{"formula": "monoclinic Ti2ReO6", "sg": "P21/c, monoclinic", "xc": "DFT-r2SCAN", "modulus of elasticity in shear [GPa]": 105, "modulus of elasticity in tension [GPa]": 271}
{"formula": "Hf6Nb2Mn11", "sg": "P-6m2", "xc": "DFT-r2SCAN", "modulus of elasticity in shear [GPa]": 80, "modulus of elasticity in tension [GPa]": 187}
{"formula": "triclinic BiTiSiO5", "sg": "P1, triclinic", "xc": "r2SCAN+U+rVV10", "average volume per atom [Å^3/atom]": 13}
{"formula": "monoclinic BiGa3O6", "sg": "P21/c, monoclinic", "case": "no spin", "xc": "r2SCAN+rVV10", "density [g/cm3]": 7.64, "cohesive energy of the solid [eV atom⁻¹]": 4.77}
{"formula": "hexagonal Sc2CrFeC4", "sg": "P-6m2, hexagonal", "xc": "DFT-r2SCAN", "net magnetization [μB per atom]": 0.0}
{"formula": "tetragonal Ca4ScAsS4", "sg": "P4/nmm, tetragonal", "xc": "DFT-r2SCAN", "density [g/cm3]": 3.01, "energy above the convex hull of competing phases [meV atom⁻¹]": 23, "cohesive energy of the solid [eV atom⁻¹]": 4.97}
{"formula": "rhombohedral Cr3Co7Ga6", "sg": "R-3m, rhombohedral", "xc": "PBEsol+DMFT at 600 K with a fixed double counting", "magnetic-ion contribution to the states at the poorer edge of the DMFT gap (0 if there is no gap or a wide band sets it) [%]": 0.00}
{"formula": "Hf3MoAs6", "sg": "P-31m", "xc": "r2SCAN+rVV10", "density [g/cm3]": 8.06, "energy above the convex hull of competing phases [meV atom⁻¹]": 256, "cohesive energy of the solid [eV atom⁻¹]": 5.01, "total density of states (TDOS) at EF [per eV per atom]": 0.35}
{"formula": "hexagonal Ti3N (21-31)", "sg": "P6322, hexagonal", "xc": "DFT-r2SCAN", "surface formation energy [J m⁻²]": 2.5}
{"formula": "rhombohedral Ca7Ru2O12", "sg": "R32, rhombohedral", "xc": "DFT-HSE06", "average volume per atom [Å^3/atom]": 13}
{"formula": "V9In2Bi", "sg": "P-3c1", "xc": "DFT-r2SCAN", "modulus of elasticity in shear [GPa]": 61, "modulus of elasticity in tension [GPa]": 153}
{"formula": "orthorhombic CoNi", "sg": "Pnma, orthorhombic", "xc": "DFT-PBEsol", "density [g/cm3]": 9.39, "energy above the convex hull of competing phases [meV atom⁻¹]": 12, "total density of states (TDOS) at EF [per eV per atom]": 1.09}
{"formula": "LuYCo2C2", "sg": "P42/mcm", "xc": "PBEsol+DMFT at 600 K with a fixed double counting", "magnetic-ion contribution to the states at the poorer edge of the DMFT gap (0 if there is no gap or a wide band sets it) [%]": 0.00}
{"formula": "trigonal CrNb2Se4", "sg": "P-3m1, trigonal", "xc": "r2SCAN+rVV10", "density [g/cm3]": 6.69, "energy above the convex hull of competing phases [meV atom⁻¹]": 96, "cohesive energy of the solid [eV atom⁻¹]": 4.91, "total density of states (TDOS) at EF [per eV per atom]": 0.36}
{"formula": "monoclinic Sc2Ti2O7", "sg": "C2/m, monoclinic", "xc": "DFT-HSE06", "net magnetization [μB per atom]": 0.0}
{"formula": "orthorhombic YMnScS4", "sg": "Imma, orthorhombic", "xc": "DFT-r2SCAN", "mean Li half-cell voltage on discharge to 0.05 V [V]": 0.72, "Li storage capacity down to 0.05 V [mAh/g]": 535, "relative volume change upon reaction with lithium down to 0.05 V [%]": 41}